the gas-phase dissociative ionization e⁻ + ScH(NEtMe)2 → ScH(NEtMe) + NEtMe⁺ (rearranged) + 2 e⁻; ωB97M-V//ωB97X-D3(BJ) (remark: not checked against measurements); thermodynamic energy threshold E_thr at 0 K 8.95 eV
gas-phase dipolar dissociation e⁻ + NbCl₅(py) → NbCl₄(py)⁺ + Cl⁻ + e⁻, py: pyridine; B2GP-PLYP-D3(BJ)//ωB97X-D3(BJ) (remark: not checked against measurements); thermodynamic energy threshold E_thr at 0 K 6.49 eV